One Ne atom in a-Si:H supercell of composition H12Si108 (hydrogen atomic fraction 10%) (lowest-energy site in one cell, centered 2.47 Å from the nearest atom of the pristine glass, shortest contact Ne–H 2.41 Å) was studied in r2SCAN+rVV10 (remark: not checked against measurements; a learned potential made the glass; bonds of the glass change), where its energy of solution from the gas phase (negative if energetically favourable) equals 0.15 eV and its ZPE correction to E_sol equals 0.01 eV.
Cd interstitial in a-SiO2 (charge state +2, E_F at midgap, averaged over the lowest-energy site of each cell) was studied in HSE06 on r2SCAN geometries (remark: not checked against measurements; a learned potential made the glass), where its E_sol vs. isolated Cd atom equals 1.74 eV.
One Xe atom in porous organosilicate glass (SiCOH) with two methyl groups to three Si (modelled as Si27C18O45H54) (at one cell's lowest site, centred 3.23 Å from the nearest atom of the undisturbed glass, closest contact Xe to H 3.27 Å) was studied in rev-vdW-DF2 on r2SCAN+rVV10 geometries (remark: not checked against measurements; the glass is a bond-switching model), where its energy of solution from the gas phase (negative if energetically favourable) equals -0.25 eV.
an extra Mo atom in amorphous SiBCN with 8% H (charge +2, Fermi level at mid-gap, mean over cells' lowest sites) was studied in DD-PBE0 on r2SCAN geometries (remark: not checked against measurements; the glass is a bond-switching model; charge or spin leaves the guest in some cells; the guest binds to a flaw of the glass in some cells; the glass settled further in some cells), where its E_sol vs. isolated Mo atom equals -3.33 eV.
Within PBE0-D3(BJ) on r2SCAN+rVV10 geometries, one Xe atom in non-crystalline SiO2 (lowest-energy site in one cell, centered 3.23 Å from the nearest atom of the pristine glass, shortest contact Xe–O 3.31 Å) (remark: not checked against measurements; a learned potential made the glass) is found to have an energy of solution from the gas phase (negative if energetically favourable) of -0.32 eV.
Zn on Ni's site in NiAl (Pm-3m) (rich limits set by the pure elements or spontaneous vacancies, ignoring other compounds) was studied in PBEsol on r2SCAN geometries (remark: not checked against measurements), where its solution energy of Zn under Ni-rich conditions, relative to bulk Zn equals 1.42 eV and its solution energy of Zn under Al-rich conditions, relative to bulk Zn equals 0.30 eV.
Within DD-PBE0 on r2SCAN geometries, Cu interstitial in a-Ta2O5 (charge state +1, E_F at midgap, averaged over the lowest-energy site of each cell) (remark: not checked against measurements; a learned potential made the glass) is found to have an E_sol vs. isolated Cu atom of -3.27 eV.
One CH4 molecule in non-crystalline Si4O5N2 (lowest-energy site in one cell, centered 3.21 Å from the nearest atom of the pristine glass, shortest contact H–O 2.49 Å) was studied in r2SCAN on r2SCAN+rVV10 geometries (remark: not checked against measurements; a learned potential made the glass), where its energy of solution from the gas phase (negative if energetically favourable) equals -0.04 eV.
The Sn_{Si} defect in titanium disilicide (Fddd) (rich limits from the elemental reference phases or the onset of spontaneous vacancy formation, neglecting secondary compound phases) was studied in r²SCAN (remark: not checked against measurements), where its solution energy of Sn under Ti-rich conditions, relative to bulk Sn equals 0.50 eV and its solution energy of Sn under Si-rich conditions, relative to bulk Sn equals 1.30 eV.
The Al_{P} defect in molybdenum phosphide (P-6m2) (rich limits from the elemental reference phases or the onset of spontaneous vacancy formation, neglecting secondary compound phases) was studied in optB86b-vdW on r2SCAN geometries (remark: not checked against measurements), where its solution energy of Al under Mo-rich conditions, relative to bulk Al equals 0.29 eV and its solution energy of Al under P-rich conditions, relative to bulk Al equals 1.66 eV.
Within PBEsol on r2SCAN geometries, the Sn_{Ti} defect in TiAlN2 (I4_1/amd) (ordered alloy) (remark: not checked against measurements) is found to have a dissolution energy of Sn with elemental bulk Sn and Ti as reference states of 6.26 eV.
Within r2SCAN+rVV10 on r2SCAN geometries, an extra Cu atom in organosilicate glass (SiCOH) with two methyl groups to three Si (charge +1, Fermi level at mid-gap, mean over cells' lowest sites) (remark: not checked against measurements; the glass is a bond-switching model) is found to have a dissolution energy relative to bulk Cu of 2.14 eV and an E_sol vs. isolated Cu atom of -1.99 eV.
Within r2SCAN on r2SCAN+rVV10 geometries, one Ne atom in borophosphosilicate glass with three B and two P to 14 Si (modelled as Si28B6P4O75) (at one cell's lowest site, centred 2.83 Å from the nearest atom of the undisturbed glass, closest contact Ne to O 2.86 Å) (remark: not checked against measurements; the glass is a bond-switching model) is found to have an energy of solution from the gas phase (negative if energetically favourable) of -0.06 eV.
Within RPBE on r2SCAN geometries, Mo on Sc's site in Al3Sc (Pm-3m) (remark: not checked against measurements) is found to have a dissolution energy of Mo with elemental bulk Mo and Sc as reference states of 1.54 eV.
The Mo_{i} defect in TiTaN2 (I4_1/amd) (ordered alloy) was studied in optB86b-vdW on r2SCAN geometries (remark: not checked against measurements), where its dissolution energy of Mo, referenced to bulk Mo equals 8.58 eV.
Mo interstitial in a-Si4O5N2 (charge state +2, E_F at midgap, averaged over the lowest-energy site of each cell) was studied in r²SCAN (remark: not checked against measurements; a learned potential made the glass), where its dissolution energy relative to bulk Mo equals 4.62 eV and its E_sol vs. isolated Mo atom equals -1.00 eV.